Computed values

rhombohedral rubidium dichloroiodide (RbICl2) in R-3m, no. 166, keeping the CsICl2 lattice
functional: DFT (r2SCAN)
mean NN distance: 2.836 Å
average Rb-site bond length (8 nearest neighbors): 3.685 Å

wurtzite AlN in P63mc, +4.5% biaxial strain in the (0001) plane, other dimensions held
functional: DFT (PBEsol)
mean NN distance: 1.937 Å
shortest Al–X distance (X in the first shell): 1.937 Å
maximum first-shell bond length around aluminum: 1.960 Å